Simulation summary

(11-20)-oriented MnPdS<sub>2</sub> surface in R-3m, No. 166, t<sub>film</sub> = 9.3 Å
functional: MACE-MPA-0 (machine-learned potential)
surface energy σ: 0.62 J/m2

Mg2RuH6 in Fm-3m, (111) surface, 15.2 Å film
functional: PET-MAD-S 1.6 (machine-learned potential)
surface energy σ: 0.57 J/m2